{"formula": "Ge6Si", "sg": "C2/m", "case": "neutral Ge-on-Si antisite, 56-atom cell", "xc": "HSEsol", "computed largest Eg near the Fermi energy [eV]": 0.633, "computed electronic gap between occupied and empty levels [eV]": 0.633}
{"formula": "C49 TiSi2", "sg": "Cmcm", "case": "(100) surface, 3.5-Å-thick slab", "xc": "DFT-PBEsol", "density of states within about 0.2 eV of the Fermi energy [states/eV per atom]": 1.256}
{"formula": "ordered MoS1.5Se0.5", "sg": "P3m1", "case": "S_i^{×} defect, 24-atom cell, chemical potentials of the pure elements", "xc": "PET-OMat-S (machine-learned potential)", "remark": "doubtful: it includes the strain energy of another functional's geometry", "ΔEf [eV]": 3.41}
{"formula": "C54 TiGe2", "xc": "optB88-vdW", "remark": "doubtful: it includes the strain energy of another functional's geometry", "formation energy from the elements [eV per atom]": -0.29}
{"formula": "tetragonal scheelite BiVO4", "sg": "I41/a", "case": "Ge substituting for Bi, 1 in 4", "xc": "DFT-PBEsol", "remark": "doubtful", "computed largest Eg near the Fermi energy [eV]": 0.859}
{"formula": "rock-salt LaAs", "case": "Vac_As^{×} defect, calculated in a cell of 32 atoms", "xc": "DFT-PBEsol", "density of states within about 0.4 eV of the Fermi energy [states/eV per atom]": 0.300}
{"formula": "InGaAlAs3", "sg": "P3m1", "case": "(11-20) surface, 4.1-Å-thick slab", "xc": "HSEsol", "computed band-gap energy [eV]": 2.31}
{"formula": "AlCu", "sg": "P-6m2", "case": "(11-20) surface, 8.3-Å-thick slab", "xc": "DFT-r2SCAN", "specific surface energy [J/m2]": 1.24}